First-principles data

When HfCl4 adsorbed on a full inhibitor layer of aniline (bound by aniline → C6H6N* + ½ H2; 4.5 per nm²), less one molecule per cell, on bare TiN(100) (1.78 nm² cell) is calculated with transition-state theory on r2SCAN+rVV10 (remark: not checked against measurements; with estimated vibrations), the log₁₀ of the Arrhenius prefactor for desorption of the intact molecule, in s⁻¹, at 250 °C is 18.0, the log10 of the rate coefficient for molecular desorption in s⁻¹ at 150 °C is 9.9, the log10 of the rate coefficient for molecular desorption in s⁻¹ at 250 °C is 11.5 and the log10 of the rate coefficient for molecular desorption in s⁻¹ at 350 °C is 12.5.